Calculated properties

[r2SCAN with semicore states] amorphous InGaZnO4 of low density (4.75 g/cm³), In atom (bonded to 5 O at 2.10 to 2.15 Å), defect-free, quenched sample 7 (remark: such values missed their lab check, which had only other elements; a learned potential made the glass): C_Q(¹¹⁵In) = 308 MHz
[LAK on r2SCAN geometries] non-crystalline In–Ga–Zn oxide with [In]:[Ga]:[Zn] = 10:1:1, In atom (bonded to 7 O; to 6 O without the defect; 2.40 Å from the defect) at interstitial H (charge -1; as a hydroxyl; nearest metals Ga at 2.4 Å, In at 2.4 Å, Zn at 2.6 Å, In at 2.8 Å and In at 3.1 Å) (remark: such values missed their lab check, which had only other elements; a learned potential made the glass; metals trap two of the electrons, and in HSE06 such forms are almost never as stable as charge +1; includes a lasting rearrangement of the glass): C_Q(¹¹⁵In) = 94 MHz
[LAK on r2SCAN geometries] In2O3 in the amorphous state, In atom (bonded to 5 O; to 6 O without the defect; 3.44 Å from the defect) at interstitial H (charge +1; as a hydroxyl; nearest metals In at 2.4 Å, In at 2.4 Å, In at 2.8 Å, In at 2.9 Å and In at 3.3 Å) (remark: such values missed their lab check, which had only other elements; a learned potential made the glass): C_Q(¹¹⁵In) = 358 MHz